Calculated properties

hydroxylated m-HfO2(-111) surface, 2.3 terminal OH groups and 2.3 bridging OH groups per nm², ordered monolayer of the silanetriol C18H40O3Si (O-H* + R-Si(OH)3 → O-Si(OH)2R* + H2O, R = octadecyl), 4.58 molecules per nm², 2 per cell
functional: optB88-vdW on rev-vdW-DF2 geometries
remark: this kind of calculation missed its lab check; such changes were mostly too negative; the silanes aren't cross-linked
change in work function after coating, taken as the vacuum-level step with band bending neglected: -0.06 eV

pristine (110) facet of Cu, ordered monolayer of the phosphonic acid C12H27O3P (R-PO(OH)2 → RPO3H* + ½ H2, R = dodecyl), 4.46 molecules per nm², 2 per cell
functional: r2SCAN+rVV10 on rev-vdW-DF2 geometries
remark: this kind of calculation missed its lab check; such changes were mostly too negative; a thicker slab binds a little more weakly
work-function modification Δϕ due to the coating: -0.45 eV